DFT results

Calculations on an extra F atom in amorphous Ta4N5 (in one cell, at the highest saddle of the easiest endless path, with nearby atoms Ta 2.00, Ta 2.15, N 2.16, N 2.21 Å away, without zero-point energy) with r2SCAN meta-GGA (remark: not checked against measurements; for H in metallic glasses such barriers are mostly above the measured ones; a learned potential made the glass) yield a per-atom permeation barrier relative to gaseous F2 of -1.29 eV and a diffusion activation energy of 3.08 eV.

With r2SCAN meta-GGA, we obtain for an additional O atom in a-W2C (mean over cells, without zero-point energy) (remark: not checked against measurements; an unconverged hop may be higher; for H in metallic glasses such barriers are mostly above the measured ones; a learned potential made the glass) an energy barrier to permeation per permeating atom measured from gas-phase O2 (S = 1) of 0.27 eV and a diffusion activation energy of 2.47 eV.

With r2SCAN meta-GGA, we obtain for an additional N atom in a-MoN (mean over cells, without zero-point energy) (remark: not checked against measurements; the glass itself settled at a saddle, which makes this unsure; one hop may have a higher saddle; the chain of hops may not join up in DFT; leaves out a cell with no converged saddle; exchange with the host's own atoms wasn't searched, and may be easier; for H in metallic glasses such barriers are mostly above the measured ones; a learned potential made the glass) a per-atom permeation barrier relative to gaseous N2 of 1.80 eV.

With RPBE on rescaled r2SCAN geometries, we obtain for an extra O atom in amorphous Ru50Ta50 (mean over cells, without zero-point energy) (remark: not checked against measurements; for H in metallic glasses such barriers are mostly above the measured ones; a learned potential made the glass) an energy barrier to permeation per permeating atom measured from gas-phase O2 (S = 1) of -1.20 eV and a diffusion activation energy of 1.55 eV.

Calculations on an additional O atom in a-Ru37Ta37N26 (mean over cells, without zero-point energy) with PBEsol on rescaled r2SCAN geometries (remark: not checked against measurements; an unconverged hop may be higher; for H in metallic glasses such barriers are mostly above the measured ones; a learned potential made the glass) yield an energy barrier to permeation per permeating atom measured from gas-phase O2 (S = 1) of -0.93 eV and a diffusion activation energy of 2.38 eV.

Calculations on an additional O atom in a-Ru72B28 (in one cell, at the highest saddle of the easiest endless path, with nearby atoms B 1.41, Ru 2.00, Ru 2.13, Ru 2.33, Ru 2.45 Å away, without zero-point energy) with PBEsol on rescaled r2SCAN geometries (remark: not checked against measurements; for H in metallic glasses such barriers are mostly above the measured ones; a learned potential made the glass) yield an energy barrier to permeation per permeating atom measured from gas-phase O2 (S = 1) of 1.00 eV and a diffusion activation energy of 1.58 eV.

With PBEsol on rescaled r2SCAN geometries, we obtain for an additional H atom in a-W2N (mean over cells, without zero-point energy) (remark: not checked against measurements; for H in metallic glasses such barriers are mostly above the measured ones; a learned potential made the glass) a per-atom permeation barrier relative to gaseous H2 of 0.55 eV.

Calculations on an additional O atom in a-Ru70Ta30 (in one cell, at the highest saddle of the easiest endless path, with nearby atoms Ta 2.00, Ru 2.03, Ru 2.07, Ta 2.55 Å away, without zero-point energy) with PBEsol on rescaled r2SCAN geometries (remark: not checked against measurements; for H in metallic glasses such barriers are mostly above the measured ones; a learned potential made the glass) yield an energy barrier to permeation per permeating atom measured from gas-phase O2 (S = 1) of -0.95 eV and a diffusion activation energy of 1.99 eV.